Simulation summary

We ran HSE on Ga_In in bixbyite indium oxide (Ia-3, #206) (charge +1, spin 1/2, on the In site with 6 O at a mean 2.18 Å, about C1 symmetry, nucleus: In with 6 O at 2.11 to 2.34 Å, 2.34 Å from the atom with the most spin) (remark: the isotropic part lacks core polarization) and found that its smallest-magnitude principal component of the indium-115 hyperfine interaction is -35.3 MHz, its intermediate-magnitude principal value of the ¹¹⁵In hyperfine tensor is -36.8 MHz and its largest-magnitude principal value of the ¹¹⁵In hyperfine tensor is -42.1 MHz.
When the N_O-N_O complex in monoclinic InGaZnO4 (IGZO) (P2/m, #10) (Ga and Zn ordered in rows, charge +3, spin 1/2, on the O site with 2 Ga and 2 Zn at a mean 1.99 Å and the O site with 1 Ga and 3 In at a mean 2.15 Å, about Cs symmetry, nucleus: In with 6 O at 2.10 to 2.40 Å and 1 N at 2.35 Å, 2.35 Å from the atom with the most spin) is calculated with HSE (remark: the isotropic part lacks core polarization), the smallest-magnitude principal component of the indium-115 hyperfine interaction is 93.6 MHz, the intermediate-magnitude principal value of the ¹¹⁵In hyperfine tensor is 96.2 MHz and the largest-magnitude principal value of the ¹¹⁵In hyperfine tensor is 152 MHz.